First-principles data

Task: estimate the rev-vdW-DF2 result for the reaction cyclo[CH(SiI3)CHCHCHCH]* → cyclo[CH(SiI2)CHCHCHCH]* + I* on Si-terminated PtSi(011) (axes b < a < c) (remark: not checked against measurements).
Answer: reaction energy (each species adsorbed separately) -1.23 eV